DFT results

Formula	Case	Method	Remark	Quadrupole coupling C_Q of ¹⁷O [MHz]
InGaZnO₄ in the amorphous state	O atom (bonded to 1 In, 1 Ga and 1 Zn at 1.82 to 2.11 Å), pristine, quenched model 1	HSE06 on r2SCAN geometries	such values missed their lab check; a learned potential made the glass	4.31